Simulation summary

When In₂Ga₂AlAs₅ in R3m is calculated with PBEsol (remark: doubtful: the gap is so narrow that the bands may be crossed or inverted), the calculated smallest direct gap is 0.026 eV.